Simulation summary

LDA run on rock-salt VC (space group Fm-3m) finished: unit-cell parameter a = 4.088 Å [experiment: a = 4.16 Å]
GGA-PBE run on Bi3SbSe4Te2, sheet finished: mixing enthalpy ΔH_mix with respect to Bi2Se2Te and Sb2Se2Te in the same 2D structure = 0.432 meV/atom